Relaxed structures from a DFT study of antisite disorder in ZrSi2 (Cmcm); long-range order parameter 0.76, where 1 is ordered and 0 random

They can include metastable forms, forms that only their symmetry keeps from distorting, and reference structures, such as a clean host or a free molecule. Many lattices were held, and may come from another functional. Learned potentials proposed many of the starting structures, and made any amorphous part.

A periodic cell (136 Si and 68 Zr atoms), relaxed in PBEsol with the lattice free:
204
Lattice="0.0136 -14.864 0.0104 3.6676 0.0056 -14.8312 14.7125 -0.0155 3.718" pbc="T T T"
Zr 4.107 -8.797 -14.38
Si 5.453 -0.841 -13.953
Zr 3.641 -13.299 -13.896
Si 5.467 -11.186 -13.855
Zr 5.529 -5.814 -13.885
Zr 7.18 -13.327 -13.803
Si 3.599 -3.826 -13.845
Si 7.795 -1.986 -12.58
Zr 9.132 -9.083 -12.33
Si 3.693 -6.827 -12.219
Si 11.402 -6.526 -12.225
Si 9.229 -14.037 -12.115
Si 7.255 -11.168 -12.079
Si 3.677 -11.14 -12.136
Zr 10.794 -1.67 -12.063
Zr 3.589 -1.588 -12.139
Si 5.474 -14.225 -11.976
Si 12.881 -14.229 -11.983
Si 14.65 -11.142 -12.01
Zr 5.472 -9.012 -12.032
Si 7.321 -7.024 -12.018
Si 9.238 -3.893 -11.991
Si 5.436 -3.741 -11.999
Si 10.999 -11.047 -11.93
Zr 12.779 -9.014 -11.907
Si 12.751 -3.739 -11.894
Si 6.177 -1.408 -10.855
Si 8.413 -5.642 -10.493
Zr 13.3 -1.499 -10.492
Zr 3.652 -13.337 -10.273
Si 10.596 -7.892 -10.337
Si 14.611 -7.883 -10.254
Si 3.622 -3.724 -10.3
Si 16.147 -0.854 -10.334
Zr 11.025 -13.343 -10.234
Zr 14.678 -13.28 -10.192
Zr 7.4 -13.193 -10.206
Si 9.256 -11.161 -10.16
Si 12.85 -11.244 -10.212
Si 16.538 -11.114 -10.23
Si 3.684 -8.086 -10.249
Zr 5.533 -5.931 -10.208
Si 9.021 -0.743 -10.234
Zr 7.34 -9.203 -10.078
Zr 16.493 -5.888 -10.117
Si 14.606 -3.865 -10.058
Si 7.187 -3.662 -10.108
Si 5.243 -11.12 -10.036
Si 11.038 -3.684 -10.042
Zr 12.652 -5.94 -9.861
Si 12.165 -9.148 -9.034
Si 10.112 -6.012 -8.873
Zr 4.004 -1.414 -8.684
Si 5.633 -14.122 -8.495
Si 12.901 -14.406 -8.449
Si 16.529 -14.2 -8.379
Si 11.051 -11.289 -8.365
Si 14.706 -11.203 -8.363
Zr 16.504 -8.962 -8.439
Si 7.374 -6.983 -8.361
Si 5.434 -3.828 -8.358
Si 9.19 -14.138 -8.342
Si 3.559 -6.72 -8.295
Si 16.497 -3.787 -8.29
Zr 7.326 -1.63 -8.292
Zr 10.956 -1.566 -8.276
Si 7.299 -11.112 -8.176
Si 9.183 -3.701 -8.156
Si 12.907 -3.682 -8.196
Zr 5.211 -8.958 -8.142
Zr 9.347 -9.046 -8.098
Si 14.645 -6.846 -8.124
Zr 14.798 -1.597 -8.082
Zr 2.59 -11.473 -8.019
Zr 2.585 -3.94 -7.754
Si 13.855 -9.064 -7.332
Si 5.109 -11.3 -6.805
Si 16.562 -11.181 -6.792
Si 11.325 -7.878 -6.836
Si 9.291 -11.284 -6.555
Si 3.004 -9.051 -6.563
Zr 11.08 -13.425 -6.517
Zr 14.748 -13.37 -6.51
Zr 7.413 -13.222 -6.494
Si 12.861 -11.299 -6.518
Zr 1.664 -6.395 -6.452
Zr 5.54 -5.947 -6.47
Zr 16.567 -5.898 -6.534
Si 2.107 -1.215 -6.484
Si 9.17 -0.869 -6.462
Zr 3.873 -13.781 -6.441
Si 7.336 -8.366 -6.367
Zr 9.126 -5.923 -6.406
Zr 12.852 -5.781 -6.352
Si 7.329 -3.795 -6.418
Si 11.027 -3.719 -6.377
Si 12.85 -0.765 -6.384
Si 16.632 -0.767 -6.427
Si 5.866 -0.434 -6.38
Si 14.832 -3.758 -6.269
Zr 4.646 -2.605 -6.072
Si 9.825 -9.237 -5.287
Zr 16.278 -8.861 -5.283
Si 3.379 -4.787 -5.182
Zr 2.687 -11.467 -5.061
Si 1.691 -14.117 -4.883
Si 14.659 -11.121 -4.837
Zr 12.743 -9.088 -4.793
Si 3.753 -7.079 -4.778
Si 9.252 -14.17 -4.671
Si 5.442 -12.27 -4.688
Si 11.122 -11.309 -4.655
Si 14.587 -6.962 -4.654
Si 7.713 -10.798 -4.641
Zr 5.473 -9.171 -4.602
Si 7.373 -6.837 -4.556
Si 10.991 -6.731 -4.626
Si 9.211 -3.767 -4.578
Zr 10.999 -1.589 -4.56
Zr 14.719 -1.551 -4.568
Si 16.589 -14.217 -4.5
Si 13.005 -13.992 -4.536
Si 12.946 -3.716 -4.526
Zr 7.417 -1.65 -4.523
Si 5.755 -4.031 -4.334
Si 3.945 -0.79 -4.198
Zr 1.879 -8.87 -4.066
Zr 2.178 -2.914 -3.893
Zr 7.494 -13.221 -3.014
Si 7.593 -8.562 -2.936
Zr 3.691 -13.363 -2.779
Si 9.278 -11.132 -2.761
Zr 14.959 -9.278 -2.765
Si 10.981 -8.311 -2.816
Zr 12.868 -6.001 -2.781
Zr 1.87 -5.889 -2.822
Si 11.084 -3.78 -2.794
Si 12.83 -0.685 -2.79
Si 1.728 -0.624 -2.8
Zr 10.965 -13.334 -2.729
Si 15.092 -12.356 -2.67
Si 12.86 -11.177 -2.725
Zr 9.224 -5.948 -2.7
Si 7.461 -3.778 -2.667
Si 14.788 -3.837 -2.747
Si 9.197 -0.728 -2.69
Si 1.905 -11.277 -2.565
Si 5.536 -11.174 -2.569
Si 3.861 -8.022 -2.645
Zr 5.679 -6.01 -2.627
Si 5.695 -0.406 -2.634
Si 3.966 -3.991 -2.493
Si 2.388 -9.328 -1.328
Si 7.46 -11.165 -0.965
Si 12.918 -3.792 -1.033
Si 1.772 -3.646 -0.983
Si 9.263 -3.631 -1.038
Zr 14.569 -1.484 -0.996
Si 1.819 -14.096 -0.923
Si 12.839 -14.131 -0.872
Si 3.777 -11.362 -0.851
Si 11.063 -11.226 -0.865
Zr 5.537 -9.06 -0.863
Zr 9.229 -9.112 -0.919
Si 14.653 -7.042 -0.925
Si 7.423 -6.924 -0.926
Si 11.012 -6.778 -0.906
Si 3.693 -6.363 -0.902
Zr 3.713 -1.601 -0.943
Zr 7.38 -1.633 -0.856
Zr 11.057 -1.616 -0.851
Si 8.9 -14.045 -0.79
Si 5.647 -3.787 -0.789
Zr 12.771 -9.024 -0.688
Zr 6.025 -13.414 -0.556
Si 14.728 -10.974 -0.605
Si 8.96 -5.553 0.347
Si 3.349 -8.239 0.696
Si 11.034 -3.94 0.734
Zr 12.96 -5.94 0.817
Si 3.692 -3.867 0.825
Zr 10.947 -13.303 0.938
Si 14.545 -3.73 0.86
Si 5.508 -0.672 0.881
Zr 14.698 -13.271 0.952
Si 5.492 -11.256 1.003
Si 12.783 -11.183 1.022
Si 9.265 -11.097 0.995
Si 7.417 -8.285 0.956
Si 10.894 -8.108 1.012
Zr 5.56 -5.973 0.99
Si 7.353 -3.777 0.985
Si 9.255 -0.879 1.06
Si 13.091 -0.804 1.11
Si 14.702 -8.222 1.298
Si 7.722 -12.954 1.521
Si 11.295 -2.004 2.147
Zr 10.55 -5.937 2.535
Si 12.865 -3.87 2.744
Si 12.829 -13.964 2.79
Si 14.642 -11.159 2.799
Zr 12.619 -8.94 2.772
Si 14.633 -6.481 2.851
Si 14.481 -1.781 3.414

A periodic cell (136 Si and 68 Zr atoms), relaxed in PBEsol with the lattice free:
204
Lattice="3.808 -0.0205 -14.8047 15.0777 0.0049 3.6625 -0.0082 -14.4231 3.6775" pbc="T T T"
Si 5.718 -0.861 -13.838
Si 4.118 -6.395 -12.112
Si 3.822 -10.878 -12.028
Zr 5.71 -8.811 -12.024
Si 7.349 -6.515 -11.962
Si 9.425 -3.683 -12.043
Si 5.655 -3.591 -11.994
Zr 11.348 -1.64 -12.018
Zr 3.811 -1.541 -12.035
Zr 7.528 -1.525 -12.012
Si 11.305 -3.837 -10.284
Zr 3.843 -13.051 -10.217
Zr 7.541 -12.991 -10.19
Si 5.692 -10.9 -10.186
Si 3.935 -7.99 -10.239
Si 11.287 -7.759 -10.207
Zr 9.333 -5.737 -10.213
Si 18.866 -3.74 -10.172
Si 7.483 -3.626 -10.197
Si 9.372 -1.044 -10.182
Si 16.918 -0.967 -10.194
Si 13.226 -0.83 -10.178
Si 9.346 -10.852 -10.126
Si 7.557 -8.058 -10.15
Zr 13.321 -5.802 -10.054
Si 5.377 -5.302 -10.128
Si 15.153 -3.708 -10.145
Si 3.748 -3.487 -10.089
Si 5.638 -0.56 -10.082
Si 11.364 -1.765 -9.022
Si 9.447 -13.897 -8.451
Si 13.186 -13.806 -8.439
Si 5.66 -13.673 -8.358
Si 3.857 -10.88 -8.363
Si 7.574 -10.861 -8.352
Si 11.28 -10.863 -8.369
Si 7.416 -6.45 -8.383
Si 11.173 -6.279 -8.395
Si 17.021 -3.673 -8.367
Si 9.154 -3.6 -8.369
Si 13.144 -3.599 -8.402
Si 15.133 -10.846 -8.261
Zr 5.724 -8.786 -8.295
Zr 9.473 -8.704 -8.289
Si 3.99 -6.492 -8.341
Si 5.68 -3.581 -8.254
Zr 15.082 -1.582 -8.316
Zr 3.828 -1.421 -8.293
Zr 7.404 -1.448 -8.306
Zr 16.99 -8.76 -8.21
Zr 13.213 -8.69 -8.174
Si 15.279 -6.442 -8.233
Si 13.197 -5.832 -7.248
Si 10.824 -2.838 -6.837
Si 13.019 -11.017 -6.656
Zr 11.276 -13.084 -6.629
Zr 15.065 -13.122 -6.637
Zr 3.6 -12.985 -6.623
Zr 7.685 -13.02 -6.635
Si 9.468 -10.981 -6.639
Si 17.239 -10.976 -6.564
Si 5.658 -10.927 -6.608
Si 17.001 -0.808 -6.566
Si 13.16 -0.555 -6.568
Zr 17.215 -5.752 -6.492
Zr 9.302 -5.618 -6.546
Si 15.469 -3.661 -6.451
Si 3.852 -3.609 -6.493
Si 1.765 -0.908 -6.451
Si 9.385 -0.837 -6.477
Si 3.875 -8.004 -6.414
Si 7.63 -8.048 -6.405
Si 11.264 -7.606 -6.439
Zr 5.695 -5.75 -6.407
Si 7.546 -3.559 -6.359
Si 5.633 -0.375 -6.392
Si 15.16 -7.74 -6.191
Zr 12.998 -3.765 -5.624
Zr 15.113 -10.337 -5.317
Si 9.925 -9.104 -5.129
Si 9.495 -13.861 -4.782
Si 16.966 -13.663 -4.829
Si 11.441 -10.986 -4.773
Si 7.546 -10.856 -4.84
Si 14.968 -5.709 -4.789
Zr 15.047 -1.386 -4.848
Si 13.184 -13.504 -4.743
Zr 12.955 -8.67 -4.704
Zr 17.304 -8.662 -4.67
Si 11.296 -5.893 -4.733
Zr 11.333 -1.041 -4.703
Zr 5.567 -12.807 -4.599
Si 3.583 -10.898 -4.639
Zr 5.657 -8.879 -4.632
Zr 1.875 -8.712 -4.642
Si 3.825 -6.466 -4.589
Si 7.537 -6.524 -4.588
Si 2.224 -3.841 -4.63
Si 5.597 -3.623 -4.628
Si 17.063 -3.571 -4.593
Zr 3.786 -1.516 -4.608
Zr 7.431 -1.463 -4.606
Zr 10.035 -3.488 -4.023
Si 9.442 -10.678 -3.333
Zr 15.214 -12.907 -3.102
Si 15.127 -7.838 -3.085
Si 11.279 -7.732 -3.057
Si 7.466 -3.819 -3.069
Si 12.566 -2.871 -3.122
Zr 7.825 -12.943 -3.019
Si 13.292 -10.831 -2.985
Zr 11.128 -12.892 -2.914
Si 16.944 -10.788 -2.928
Zr 17.102 -5.784 -2.888
Si 5.575 -0.584 -2.85
Si 3.785 -8.084 -2.761
Zr 1.95 -5.838 -2.767
Zr 13.116 -5.685 -2.779
Si 13.238 -0.55 -2.848
Zr 3.445 -13.021 -2.7
Si 5.793 -10.873 -2.675
Si 1.847 -10.811 -2.742
Si 7.464 -8.093 -2.707
Zr 5.635 -5.822 -2.679
Si 3.807 -3.67 -2.737
Si 1.764 -1.019 -2.742
Si 9.488 -0.902 -2.745
Zr 9.249 -5.906 -2.631
Zr 15.149 -3.108 -2.461
Si 9.572 -8.584 -1.742
Si 7.359 -1.803 -1.7
Si 11.484 -10.835 -1.093
Zr 13.365 -8.667 -1.136
Si 9.179 -3.441 -1.115
Si 16.807 -13.713 -0.987
Zr 13.327 -12.93 -0.986
Si 15.159 -10.831 -1.005
Si 15.121 -6.287 -0.997
Si 3.727 -10.934 -0.882
Zr 1.874 -8.742 -0.903
Si 11.396 -6.691 -0.883
Si 3.65 -6.54 -0.862
Si 1.844 -3.708 -0.904
Si 5.676 -3.612 -0.921
Zr 3.742 -1.541 -0.907
Si 14.95 -0.858 -0.903
Si 1.879 -13.761 -0.794
Si 9.094 -13.628 -0.788
Zr 8.685 -10.931 -0.83
Zr 5.636 -8.896 -0.827
Si 12.858 -3.694 -0.825
Zr 5.997 -12.807 -0.734
Si 7.432 -6.623 -0.616
Si 11.083 -2.101 -0.225
Si 9.575 -5.526 0.077
Zr 15.117 -3.237 0.508
Zr 10.865 -8.846 0.691
Si 7.898 -8.724 0.772
Si 5.814 -1.079 0.823
Si 13.159 -1.125 0.849
Si 9.235 -0.911 0.807
Si 1.868 -10.869 0.93
Si 13.179 -10.74 0.893
Si 15.071 -7.944 0.895
Zr 5.392 -5.709 0.928
Si 7.528 -3.798 0.919
Si 3.836 -3.504 0.91
Zr 11.171 -12.813 0.973
Si 3.765 -8.078 0.969
Zr 13.197 -5.84 0.963
Zr 3.609 -13.003 1.057
Si 5.562 -10.865 1.114
Si 2.209 -5.297 1.057
Zr 15.159 -12.926 1.163
Si 11.212 -4.019 1.214
Si 7.495 -12.584 1.642
Si 9.347 -10.916 1.632
Zr 8.133 -6.35 2.1
Si 11.111 -6.681 2.609
Si 9.388 -13.75 2.742
Si 13.239 -3.701 2.747
Zr 11.186 -1.649 2.742
Si 1.82 -13.785 2.772
Si 5.595 -13.8 2.839
Si 3.745 -10.846 2.811
Si 15.034 -10.774 2.831
Zr 5.676 -8.714 2.811
Si 15.185 -6.359 2.829
Si 9.305 -3.794 2.823
Si 13.033 -13.719 2.85
Si 11.388 -10.768 2.935
Zr 13.208 -8.682 2.852
Zr 15.067 -1.547 2.928
Si 7.45 -10.685 3.133
Zr 9.388 -8.798 3.237
Zr 7.474 -12.982 4.593
Zr 15.033 -12.959 4.617
Si 15.102 -7.996 4.634
Zr 13.208 -5.79 4.628
Zr 11.281 -12.931 4.689
Si 13.221 -10.815 4.682
Si 11.365 -7.957 4.75
Si 9.438 -10.9 4.846
Si 13.173 -13.862 6.386

A periodic cell (136 Si and 68 Zr atoms), relaxed in PBEsol with the lattice free:
204
Lattice="3.7854 -0.0099 -14.882 -14.8407 0.0885 -3.6446 -3.8028 14.5787 0.0057" pbc="T T T"
Si -11.497 2.015 -17.881
Zr -13.031 8.816 -17.704
Si -11.052 10.941 -17.671
Si -9.287 3.832 -17.575
Si -11.09 6.792 -17.485
Si -12.684 13.447 -17.492
Zr -9.364 1.412 -16.323
Zr -5.843 1.728 -16.034
Zr -14.728 13.069 -15.928
Zr -3.822 13.147 -15.856
Si -1.828 0.923 -15.752
Si -12.935 11.009 -15.758
Si -5.894 11.214 -15.845
Zr -7.586 13.221 -15.81
Si -3.649 3.662 -15.727
Zr -1.798 5.699 -15.732
Zr -12.907 5.841 -15.663
Zr -9.257 5.899 -15.652
Zr -11.07 8.936 -15.688
Si -9.204 10.924 -15.719
Si -11.061 3.691 -15.636
Si -7.593 3.729 -15.63
Si -4.233 7.669 -15.48
Zr -7.104 8.695 -15.481
Si -1.856 10.97 -15.524
Si -11.245 14.027 -15.524
Si -6.222 5.853 -15.282
Zr -4.188 10.078 -14.331
Zr 0.177 1.494 -13.953
Si -3.819 5.852 -13.975
Si -1.835 13.625 -14.046
Si -5.666 13.873 -13.994
Si -9.409 14.152 -13.995
Si -1.722 3.594 -13.909
Si -5.569 3.666 -13.865
Si 1.8 3.759 -13.89
Si 0.066 6.426 -13.888
Si -11.137 6.791 -13.863
Zr -1.719 8.632 -13.856
Si 0.074 10.809 -13.927
Si -14.766 11.062 -13.896
Si -13.152 14.121 -13.945
Zr -3.615 1.577 -13.799
Si -12.928 3.696 -13.834
Si -9.314 3.768 -13.764
Si -11.171 11.031 -13.797
Si -7.441 10.978 -13.841
Zr -11.14 1.594 -13.706
Zr -13.083 8.866 -13.674
Zr -7.512 1.637 -13.64
Si -7.574 6.796 -13.617
Zr -9.308 8.878 -13.538
Si -3.948 7.892 -12.38
Zr -3.779 13.099 -12.352
Si -1.9 10.948 -12.322
Si 2.141 0.534 -12.131
Si -1.732 0.852 -12.054
Si -3.807 3.724 -12.131
Zr -1.849 5.738 -12.077
Si -5.538 11.152 -12.118
Zr -11.258 13.205 -12.066
Zr -7.519 13.194 -12.131
Si 0.019 3.6 -11.973
Zr -5.641 5.711 -11.997
Si 0.1 7.959 -12.021
Zr -6.662 8.76 -12.046
Si -13.016 11.024 -11.958
Si -9.401 11.086 -11.996
Si -9.292 0.859 -11.889
Si -5.496 0.877 -11.947
Si -11.139 3.72 -11.939
Si -7.545 3.746 -11.902
Zr -12.984 5.824 -11.949
Si -11.189 8.085 -11.861
Zr -9.357 5.881 -11.85
Zr -14.783 13.146 -11.804
Si -7.492 10.967 -10.393
Zr 0.291 1.354 -10.269
Si -13.027 3.574 -10.276
Zr -1.829 8.854 -10.327
Si -4.687 9.08 -10.338
Si -3.641 11.174 -10.323
Si -5.454 13.79 -10.333
Si -3.694 6.11 -10.198
Si -0.018 6.37 -10.173
Si -7.409 6.863 -10.171
Zr -1.826 13.047 -10.231
Si -9.39 13.771 -10.231
Zr -11.157 1.559 -10.079
Zr -2.225 2.941 -10.141
Si -9.315 3.725 -10.076
Si -5.714 3.821 -10.062
Si -14.807 6.548 -10.065
Zr -13.039 8.896 -10.111
Zr -9.328 8.926 -10.094
Si -14.879 10.981 -10.101
Si -11.168 11.033 -10.119
Si -13.04 13.88 -10.06
Zr -7.393 1.596 -10.047
Si -11.232 6.591 -9.985
Si -4.508 1.722 -9.752
Si -5.556 10.904 -8.86
Si -12.989 5.386 -8.672
Zr -7.346 13.123 -8.676
Si -3.577 7.911 -8.552
Si -1.777 0.72 -8.409
Si -0.005 3.578 -8.44
Si 1.904 0.49 -8.346
Si -11.124 3.702 -8.262
Zr -1.876 5.761 -8.262
Si -0.036 7.977 -8.337
Si -14.88 8.103 -8.262
Si -1.826 10.934 -8.345
Si -13.041 11.019 -8.282
Si -9.221 11.079 -8.338
Zr -11.259 13.146 -8.336
Si -13.003 0.822 -8.219
Si -9.306 0.9 -8.233
Si -7.491 3.738 -8.234
Si -3.851 3.836 -8.173
Zr -9.261 5.878 -8.232
Zr -5.666 5.917 -8.241
Si -11.153 8.208 -8.247
Si -7.441 8.23 -8.234
Zr -14.933 13.104 -8.249
Si -5.597 0.457 -8.069
Zr -3.918 13.042 -8.149
Si -5.32 8.717 -7.248
Zr -3.666 1.554 -6.551
Si -11.329 6.503 -6.566
Zr -1.792 8.756 -6.584
Si -3.551 10.92 -6.583
Zr 0.029 1.446 -6.451
Si -5.637 3.643 -6.5
Si -1.784 3.626 -6.492
Si -14.763 6.479 -6.505
Zr -13.011 8.876 -6.455
Zr -7.458 1.571 -6.377
Si -9.305 3.711 -6.431
Si -13.02 3.791 -6.411
Zr -9.297 9.027 -6.42
Si -14.906 10.929 -6.448
Si -11.196 11.093 -6.441
Zr -6.282 11.11 -6.379
Si -1.957 13.733 -6.394
Si -5.965 13.778 -6.371
Si -16.788 13.863 -6.397
Si -13.079 13.917 -6.433
Zr -11.2 1.593 -6.324
Si -7.502 6.752 -6.324
Si -3.823 6.826 -6.327
Zr -8.931 12.924 -6.209
Si -4.839 5.176 -4.764
Si -7.165 9.144 -4.785
Zr -4.234 9.096 -4.76
Si -5.497 0.627 -4.725
Si -11.187 3.904 -4.706
Si -11.109 8.047 -4.701
Zr -14.905 13.021 -4.675
Si -1.841 0.781 -4.605
Si -3.391 3.393 -4.586
Si -0.037 3.63 -4.623
Si -14.876 3.837 -4.588
Si -7.479 3.766 -4.611
Zr -9.366 5.83 -4.623
Zr -1.946 5.764 -4.599
Si -14.887 8.08 -4.647
Si -1.899 10.815 -4.621
Si -16.711 10.929 -4.571
Si -13.054 10.976 -4.643
Zr -3.826 12.906 -4.596
Si -9.357 0.825 -4.479
Zr -13.028 5.887 -4.514
Si -9.486 10.992 -4.459
Zr -11.402 13.192 -4.472
Si -6.171 6.989 -4.35
Si -13.066 0.68 -4.294
Si -7.631 12.622 -3.874
Si -5.762 11.049 -3.847
Si -11.262 2.021 -3.33
Zr -12.952 8.814 -2.956
Zr -7.288 1.634 -2.906
Si -3.868 6.774 -2.926
Zr -9.198 8.801 -2.928
Si -5.534 3.716 -2.76
Zr -1.875 8.72 -2.751
Si -5.702 13.77 -2.839
Zr -3.701 1.534 -2.696
Zr 0.044 1.532 -2.719
Si -1.837 3.66 -2.701
Si -9.301 3.922 -2.705
Si -11.274 10.961 -2.749
Si -9.45 13.962 -2.738
Si -7.65 6.352 -2.596
Si -11.08 6.76 -2.609
Si -3.727 10.786 -2.575
Si -13.328 13.931 -2.612
Zr -5.904 8.704 -2.253
Si -7.589 10.8 -2.269
Zr -3.76 12.965 -0.959
Si -1.812 0.664 -0.938
Si -3.707 3.648 -0.911
Zr -1.904 5.804 -0.925
Si -3.767 7.955 -0.883
